Q: What does r2SCAN meta-GGA give for the NH-decorated oxygen vacancy close to the a-SiO2/a-InGaZnO4 interface in model 2 (in the amorphous InGaZnO4, 6.6 Å away from interface 1) (remark: one site in one model; the glass itself may hold the carrier; the passivant doesn't stay bonded at the defect; the same calculation in HSE06 missed its lab check)?
A: The Et − Ev (+1/0), a-InGaZnO4 is 0.10 eV.

Q: What does HSE06 hybrid DFT give for an O vacancy with added NH near the interface of amorphous Al2O3 on amorphous InGaZnO4 (0.7 Å into the amorphous InGaZnO4 from interface 2) (remark: one site in one model; a metastable level; the glass itself may hold the carrier; the passivant doesn't stay bonded at the defect; includes a wider rearrangement of the stack; an unsure charge correction; this method missed its lab check)?
A: The Et − Ev (+4/+3), a-InGaZnO4 is 0.56 eV and the Et − Ev (+3/+2), a-InGaZnO4 is 0.55 eV.